DFT results

With transition-state theory on r2SCAN+rVV10, we obtain for one Au adatom at the triangular-microfaceted B step of the Cu(111) surface (remark: this method missed its lab check on barriers) a hop frequency per pathway for crossing the descending step at 25 °C of 37000 s⁻¹, a hop frequency per pathway for crossing the descending step at 100 °C of 1.2e+06 s⁻¹, a hop frequency per pathway for crossing the descending step at 250 °C of 6.5e+07 s⁻¹ and a hop frequency per pathway for crossing the descending step at 400 °C of 5.9e+08 s⁻¹.

With transition-state theory on RPBE with PBEsol's prefactor, we obtain for one Cu adatom at the triangular-microfaceted B step of the Rh(111) surface (remark: the same calculation in r2SCAN+rVV10 missed its lab check on barriers) a hop frequency per pathway for crossing the descending step at 25 °C of 94000 s⁻¹, a hop frequency per pathway for crossing the descending step at 100 °C of 2.8e+06 s⁻¹, a hop frequency per pathway for crossing the descending step at 250 °C of 1.3e+08 s⁻¹ and a hop frequency per pathway for crossing the descending step at 400 °C of 1.1e+09 s⁻¹.